First-principles data

Calculations on Ba3Be4Si4B4O21 [Pmn21] with r2SCAN yield a ρ_calc of 4.21 g/cm^3 and an energy of cohesion of 6.48 eV per atom.

With r2SCAN+rVV10, we obtain for triclinic rubidium magnesium mercury telluride (Rb4Mg3Hg3Te8) [P-1, no. 2] a net magnetization of 0.00 μB per atom.

With r2SCAN+U, we obtain for CuBe2CoO4 [R3m] a ρ_calc of 5.11 g/cm^3 and a decomposition energy (negative if stable) of 17 meV/atom.

With SCAN, we obtain for trigonal Ba2KMo2O9V [P-3m1, no. 164] a net magnetization of 0.00 μB per atom.

Calculations on monoclinic NOTa [P2_1/c, no. 14] (temperature: 300) with Boltzmann equation in PET-MAD, on a structure that the potential relaxed and DFT didn't yield an isotropic average of the lattice thermal conductivity κ_l at 300 K from MLP-based BTE calculations of 21.11 W/m-K, a BTE-calculated κ_latt in the direction of easiest heat flow at 300 K (ML interatomic potential) of 22.10 W/m-K, a lowest directional lattice thermal conductivity at 300 K from the Boltzmann transport equation with a machine-learning interatomic potential of 19.82 W/m-K, a lattice thermal conductivity anisotropy ratio κ_max/κ_min at 300 K (BTE, machine-learned potential) of 1.11, a Tr(κ_L)/3 of the isotope-pure crystal at 300 K from the phonon Boltzmann equation with an ML interatomic potential of 21.12 W/m-K and an average phonon linewidth as a percentage of frequency at 300 K from a BTE calculation with a machine learning potential (MLP) of 0.95 %.

With B3LYP, we obtain for rutile GeO2 [P42/mnm] a calculated minimum vertical gap between the valence and conduction bands of 3.65 eV, a ρ_calc of 6.08 g/cm^3 and a decomposition energy (negative if stable) of 76 meV/atom. In experiments on it, the band gap is 4.68 eV (rutile) and the density is 6.279 g/cm³ (rutile structure, 298 K).

With r2SCAN+U, we obtain for NpWO6 [P4] a mean atomic volume of 15.3 A^3/atom.

With r2SCAN, we obtain for tetragonal indium nitride (InN) [P4_2/mnm, no. 136] a ρ_calc of 6.56 g/cm^3, a decomposition energy (negative if stable) of 47 meV/atom and an energy of cohesion of 3.65 eV per atom. When InN (P63mc) is measured, the cohesive energy is 3.86 eV per atom (heats of formation). When InN (wurtzite, P63mc) is measured, the density is 6.88 g/cm³ (300 K).

With r2SCAN+rVV10, we obtain for the (11-20) surface of ZnGaAsS [R3m] an E_surf of 0.73 J/m2.

Calculations on KLiMgSiS4 [I-4] (temperature: 300) with r2SCAN+rVV10 yield a r2SCAN BTE lattice thermal conductivity along c at 300 K of 1.88 W/m-K.

With r2SCAN+rVV10, we obtain for orthorhombic cesium sodium indium arsenide (Cs2NaInAs2) [Ibam, no. 72] a shear elastic modulus of 12 GPa and an elastic modulus of 30 GPa.

Calculations on L21 Mn2SiTi with PBEsol yield a mean linear thermal expansion coefficient at 300 K (full QHA, PBEsol) of 8.0 ×10⁻⁶ K⁻¹ and a fraction of the positive expansion contribution compensated by NTE modes (mode Grüneisen parameter γ_i < 0) at 300 K, calculated with PBEsol of 0.00 %.

With HSE06, we obtain for monoclinic lithium gallium oxide (LiGaO2) [Cm, no. 8] a calculated VBM–CBM gap of 3.48 eV. As measured, LiGaO2 (orthorhombic, Pna21) has a band gap of 5.6 eV.

Calculations on monoclinic AsPt6S11 [P2/m, no. 10] with r2SCAN yield a shear elastic modulus of 28 GPa and an elastic modulus of 71 GPa.

Calculations on HfRuSi [P-62m] with r2SCAN yield a ΔE_f of -0.98 eV per atom.

With r2SCAN+rVV10, we obtain for tetragonal hafnium cobalt tin telluride (Hf2Co2SnTe) [P-4m2, no. 115] a ρ_calc of 11.00 g/cm^3, a decomposition energy (negative if stable) of 6 meV/atom and an energy of cohesion of 5.48 eV per atom.